GaN, (B_Ga + Beᵢ) complex, net charge +1, electron spin 1/2, roughly Cs local symmetry by PBEsol on HSE06 geometries (remark: this charge is never the stable one) => net spin on all the B atoms 0.42 electrons, net spin on all the Be atoms 0.02 electrons, net spin on all the Ga atoms 0.21 electrons, net spin on all the N atoms 0.34 electrons
O vacancy with added 2 F near the interface of SiO2 on the polar faces of 4H-SiC, 0.7 Å from interface 2 on the amorphous SiO₂ side, C-face (0001̄) 4H-SiC/SiO₂ interface by HSE06 (remark: one site in one model; a metastable level; its depth differs with its charge; this method missed its lab check) => transition level above valence band of 4H-SiC (0/-1) 2.69 eV, transition level above valence band of 4H-SiC (-1/-2) 2.49 eV
Ru(0001) with a quarter monolayer of atomic oxygen adsorbed at hcp hollows in a (2×2) arrangement, Si atom (bonded to O and 3 C) of intact adsorbed SiMe3(OH), θ = 0.99 nm⁻² by r2SCAN on r2SCAN+rVV10 geometries (remark: the hole is probably overscreened in this small cell) => Bader charge of Si (with the core hole, counting its charge) 2.20 e, adsorbate's gain of Bader electrons with the core hole (which overstates the charge transfer) 0.26
the reaction cyclo[CH2CH2CHCHCH2CHCHCH]* → cyclo[CCHCH2CH2CHCHCH2CH]* + H* on Pt(111) by harmonic transition-state theory on RPBE//rev-vdW-DF2 => log10 of the forward rate constant in s⁻¹ (200 °C) 6.4, log10 of the forward rate constant in s⁻¹ (300 °C) 7.6, log10 of the forward rate constant in s⁻¹ (400 °C) 8.5, log10 of the backward rate constant in s⁻¹ (300 °C, per site at unit coverages) 7.4
an N vacancy near the interface of Si3N4 on the polar faces of GaN, 1.2 Å into the amorphous Si3N4 from interface 1, the Ga face, (0001), of GaN against Si3N4 by TASK (remark: one site in one model; shallow levels aren't counted) => stable charge with the Fermi level at the VBM of GaN 3 e, stable charge with the Fermi level at the CBM of GaN -1 e
F_O in amorphous In-Ga-Zn-O (In:Ga:Zn = 2:1:1), O site, original bond lengths 1.94 Å (Zn) and 2.12, 2.14, 2.19 Å (In) by HSE06 (relaxed in HSE06) (remark: a learned potential made the glass; not checked against measurements; one site in one model) => Fermi level, counted upwards from the conduction band minimum, at which the ion takes two electrons and parts into a neutral O vacancy and a distant ion (charge +1) 0.61 eV
an α-In2Se3-type monolayer of AlInSe3 (Se-Al-Se-In-Se from the bottom), the polar form is the one with its fourfold metal below, uniform polarization reversal at fixed lattice, starting with the fourfold metal below and sixfold above, s is the path length over all atoms by r2SCAN+rVV10 (remark: not checked against measurements) => electrostatic potential step at s = 2.45 Å (vacuum above minus below) -0.17 V, electrostatic potential step at s = 2.84 Å (vacuum above minus below) 0.57 V, electrostatic potential step at s = 3.25 Å (vacuum above minus below) 1.04 V, electrostatic potential step at s = 3.64 Å (vacuum above minus below) 1.30 V, electrostatic potential step at s = 4 Å (vacuum above minus below) 1.44 V, electrostatic potential step at s = 4.36 Å (vacuum above minus below) 1.52 V
Cl-Si(100) surface (2×1, 1 Cl on each dimer atom), etch step (*Si)2(*SiCl)SiCl + CF3(g) → (*Si)(*SiCl)SiCl(CF3) + *Si• (CF3• breaking the Si-Si back bond), cell area 1.18 nm² by r2SCAN+rVV10 => Si-C distance at the transition state (a bond that the reaction forms) 2.63 Å, Si-Si distance at the transition state (a bond that the reaction breaks) 2.45 Å
TaN (space group P-62m), Ni migration by the vacancy mechanism, on Ta's site, paired with a vacancy of Ta by HSE06 on r2SCAN geometries (remark: not checked against measurements; a hybrid on so coarse a k-mesh is unreliable in a metal; activation energies built on it missed their lab check) => migration barrier (along [001]) 3.61 eV
aqueous cleavage of the Si-H bond of SiH2(CH3)-H (a cluster model of hydrogen-rich SiC or SiCO) by HF, 3 extra explicit H2O, [etchant] = 1 M, direct route, no adduct by ωB97M-V/SMD//B3LYP-D4 (remark: this method missed its lab check; the change with temperature is unreliable) => Gibbs energy barrier at 80 °C (largest rise from the reactants or any minimum reached first) 106.5 kJ/mol, log10 of the Eyring rate per bond in s⁻¹ (80 °C, 1 mol/L of etchant) -2.9
Ga-V co-doped m-HfO₂ (P21/c), 9.38 cat% Ga and 9.38 cat% V, zero external stress, random alloy modelled by one Hf₂₆Ga₃V₃O₆₄ SQS by HSE06 => mean static permittivity (at fixed strain) 20.3, lowest principal static permittivity (at fixed strain) 15.8, middle principal static permittivity (at fixed strain) 21.2, highest principal static permittivity (at fixed strain) 24.0
migration of CH₃C(O)CC(CH₃)O from adsorbed Co(CH₃C(O)CC(CH₃)O)(acac) onto the Co/Si-terminated CoSi₂(110) surface to leave adsorbed Co(acac), acac: acetylacetonate by harmonic transition-state theory on optB88-vdW//rev-vdW-DF2 (remark: the same calculation in rev-vdW-DF2 missed its lab check on barriers; the surface itself rearranges; the barrier may be too low, as DFT didn't follow the whole path; the barrier may be far too high, as the path may not begin at the reactant's lowest pose) => log10 of the backward rate constant in s⁻¹ (300 °C, per site at unit coverages) -8.0
ZnO, Ag_Zn, most stable geometry for each charge state by HSE06 (remark: a doubtful electronic state; it may have changed its form; not checked against measurements) => change in formation energy at -2% biaxial strain in the (001) plane (charge 0) 76 meV, change in formation energy at +1% strain under uniaxial stress along [100] in the most favourable orientation (charge 0) -60 meV
zinc-blende SiGe (space group F-43m), Ag on Si's site, an ordered alloy, charge -2, spin 1/2, about C1 symmetry, nucleus: Ag with 4 Ge at 2.44 to 2.49 Å, part of the defect, 2.49 Å from the atom with the most spin by HSE06 => net spin on the atom (in its Voronoi cell) 0.154 electrons, net s spin on the atom (in its PAW sphere) -0.001 electrons, net p spin on the atom (in its PAW sphere) 0.021 electrons, net d spin on the atom (in its PAW sphere) 0.048 electrons
the first transition state in the aqueous cleavage of the Si-N bond of Si(NHSiH3)F2-NHSiH3 (a cluster model of silicon nitride) by OH⁻ with N(CH3)4⁺, 3 further explicit waters, etchant at 1 mol/L, its parts already together, associative path; at this point: Si-O forms and H transfer by ωB97M-V/SMD//B3LYP-D4 (remark: the vibrations don't confirm a saddle) => Si-N Wiberg bond order (bond to the leaving group) 0.83, intrinsic atomic orbital charge on the central Si 1.94 e, intrinsic atomic orbital charge on the leaving N -1.22 e, Si-O Wiberg bond order (forming bond) 0.04
4H-SiC, Au_Si, 4H polytype, charge -1, spin 1, on the hexagonal site of Si, about Cs symmetry, nucleus: C with 4 Si at 1.87 to 1.89 Å, 4.78 Å from the atom with the most spin, mean of 4 alike by PBEsol on HSE06 geometries (remark: the ground state is unsure) => isotropic ¹³C hyperfine coupling a 6.94 MHz, axial ¹³C hyperfine coupling b (A∥ = a + 2b) 2.38 MHz, net spin on the atom (in its Voronoi cell) 0.043 electrons